Q: What does DFT (PBEsol) give for substitutional Si on the Al sublattice at the Σ7 (321)/[-111] STGB in CsCl-type NiAl (solute concentration at the boundary of 1 atom/0.92 nm²) (remark: not checked against measurements)?
A: The solute binding energy at the most stable site relative to a substitutional site in bulk NiAl, negative if bound is -0.49 eV.